Simulation summary

m-hafnium oxide, (Sr_Hf–W_Hf) defect complex, charge +1, spin 1/2, about C1 symmetry, nucleus: O with 2 Hf at 2.03 to 2.08 Å, 1 O at 2.07 Å and 1 Sr at 2.37 Å, with the most spin / PBEsol on HSE06 geometries (remark: this charge is never the stable one) / isotropic ¹⁷O hyperfine coupling a: -38.4 MHz / axial ¹⁷O hyperfine coupling b (A∥ = a + 2b): -73.7 MHz / quadrupole coupling eQVzz/h of ¹⁷O: -6.72 MHz / net spin on the atom (in its Voronoi cell): 0.464 electrons
HZO in Pc, no. 7, (La_Zr–Y_Hf) defect complex, polar orthorhombic phase, Hf and Zr in alternate (001) planes, charge -1, spin 1/2, about C1 symmetry, nucleus: O with 1 O at 2.08 Å, 2 Hf at 2.19 to 2.34 Å and 2 Zr at 2.21 to 2.27 Å, 2.08 Å from the atom with the most spin / PBEsol on HSE06 geometries (remark: this charge is never the stable one) / isotropic ¹⁷O hyperfine coupling a: -46.9 MHz / axial ¹⁷O hyperfine coupling b (A∥ = a + 2b): -55.1 MHz / quadrupole coupling eQVzz/h of ¹⁷O: -5.11 MHz / net spin on the atom (in its Voronoi cell): 0.349 electrons
hexagonal lanthanum oxide, (Al_La–N_O) defect complex, charge 0, spin 1/2, on the O site with 6 La at a mean 2.73 Å, about Cs symmetry, nucleus: O with 1 Al at 1.80 Å and 3 La at 2.55 to 2.66 Å, 3.2 Å from the atom with the most spin, mean of 2 alike / hybrid DFT (HSE06) (remark: this charge is never the stable one) / isotropic ¹⁷O hyperfine coupling a: -4.40 MHz / axial ¹⁷O hyperfine coupling b (A∥ = a + 2b): -2.94 MHz / quadrupole coupling eQVzz/h of ¹⁷O: -1.54 MHz / field-gradient asymmetry η: 0.36 / net spin on the atom (in its Voronoi cell): 0.018 electrons / net s spin on the atom (in its PAW sphere): 0.001 electrons
anatase (titanium dioxide), Mn_Ti, charge -2, spin 5/2, about D2d symmetry, nucleus: O with 2 Ti at 1.86 to 1.87 Å and 1 Mn at 2.19 Å, 2.19 Å from the atom with the most spin, mean of 2 alike / hybrid DFT (HSE06) / isotropic ¹⁷O hyperfine coupling a: -7.62 MHz / axial ¹⁷O hyperfine coupling b (A∥ = a + 2b): -1.19 MHz / net spin on the atom (in its Voronoi cell): 0.051 electrons / net s spin on the atom (in its PAW sphere): 0.004 electrons / net p spin on the atom (in its PAW sphere): 0.025 electrons
monoclinic ZrO2 in P21/c, Ge on Zr's site next to Hf on Zr's site, charge +1, spin 1/2, about C1 symmetry, nucleus: O with 1 Ge at 1.89 Å and 2 Zr at 2.14 to 2.28 Å, 2.63 Å from the atom with the most spin / PBEsol on HSE06 geometries / isotropic ¹⁷O hyperfine coupling a: -2.31 MHz / axial ¹⁷O hyperfine coupling b (A∥ = a + 2b): -9.40 MHz / quadrupole coupling eQVzz/h of ¹⁷O: -4.85 MHz / net spin on the atom (in its Voronoi cell): 0.059 electrons
alpha-quartz silica in P3₂21, no. 154, (Al_Si–Ga_Si) defect complex, charge -1, spin 1/2, about C1 symmetry, nucleus: O with 1 Si at 1.58 Å and 1 Al at 1.71 Å, 2.71 Å from the atom with the most spin / DD-PBE0 on HSE06 geometries / isotropic ¹⁷O hyperfine coupling a: -8.36 MHz / axial ¹⁷O hyperfine coupling b (A∥ = a + 2b): -4.08 MHz / quadrupole coupling eQVzz/h of ¹⁷O: -3.68 MHz / net spin on the atom (in its Voronoi cell): 0.020 electrons
rock-salt magnesium oxide, Nb_Mg, charge +2, spin 1/2, about D4h symmetry, nucleus: O with 6 Mg at 2.05 to 2.12 Å, 4.7 Å from the atom with the most spin, mean of 8 alike / PBEsol on HSE06 geometries / isotropic ¹⁷O hyperfine coupling a: -0.99 MHz / axial ¹⁷O hyperfine coupling b (A∥ = a + 2b): -0.28 MHz / quadrupole coupling eQVzz/h of ¹⁷O: -0.08 MHz / net spin on the atom (in its Voronoi cell): 0.001 electrons
cubic Y2O3 in Ia-3, Zn on Y's site, charge -2, spin 1/2, on the Y site with 6 O at a mean 2.28 Å, about C1 symmetry, nucleus: O with 1 Zn at 2.01 Å and 3 Y at 2.23 to 2.29 Å, 2.01 Å from the atom with the most spin / hybrid DFT (HSE06) (remark: this charge is never the stable one) / isotropic ¹⁷O hyperfine coupling a: -56.9 MHz / axial ¹⁷O hyperfine coupling b (A∥ = a + 2b): -9.75 MHz / quadrupole coupling eQVzz/h of ¹⁷O: -2.15 MHz / field-gradient asymmetry η: 0.30 / net spin on the atom (in its Voronoi cell): 0.070 electrons / net s spin on the atom (in its PAW sphere): 0.007 electrons
β-gallium oxide, Ir_Ga, charge +2, spin 1, on the Ga site with 6 O at a mean 2.00 Å, about Cs symmetry, nucleus: O with 1 Ir at 1.93 Å and 3 Ga at 1.94 to 2.22 Å, 1.93 Å from the atom with the most spin / r2SCAN on HSE06 geometries (remark: in a test radical the isotropic part was over 25% off the all-electron value) / isotropic ¹⁷O hyperfine coupling a: -7.19 MHz / axial ¹⁷O hyperfine coupling b (A∥ = a + 2b): 4.63 MHz
hafnium silicate in I4₁/amd, no. 141, (N_O–Si_Hf) defect complex, charge -2, spin 1/2, about C1 symmetry, nucleus: O with 2 Si at 1.64 to 1.77 Å and 1 Hf at 2.31 Å, 1.77 Å from the atom with the most spin / hybrid DFT (HSE06) / isotropic ¹⁷O hyperfine coupling a: -84.6 MHz / axial ¹⁷O hyperfine coupling b (A∥ = a + 2b): -7.39 MHz / quadrupole coupling eQVzz/h of ¹⁷O: -4.56 MHz / field-gradient asymmetry η: 0.83 / net spin on the atom (in its Voronoi cell): 0.051 electrons / net s spin on the atom (in its PAW sphere): 0.009 electrons
sapphire (alumina), (Hf_Al–Si_Al) defect complex, charge -1, spin 1/2, about C3 symmetry, nucleus: O with 4 Al at 1.86 to 1.98 Å, 3.0 Å from the atom with the most spin, mean of 3 alike / PBEsol on HSE06 geometries (remark: this charge is never the stable one) / isotropic ¹⁷O hyperfine coupling a: -39.8 MHz / axial ¹⁷O hyperfine coupling b (A∥ = a + 2b): -3.21 MHz / quadrupole coupling eQVzz/h of ¹⁷O: 2.15 MHz / net spin on the atom (in its Voronoi cell): 0.042 electrons
wurtzite ZnO in P63mc, N on O's site next to Na on Zn's site, charge -1, spin 1/2, about C3v symmetry, nucleus: O with 4 Zn at 1.96 to 1.99 Å, 3.29 Å from the atom with the most spin, mean of 6 alike / r2SCAN on HSE06 geometries (remark: in a test radical the isotropic part was over 25% off the all-electron value) / isotropic ¹⁷O hyperfine coupling a: 1.98 MHz / axial ¹⁷O hyperfine coupling b (A∥ = a + 2b): -0.23 MHz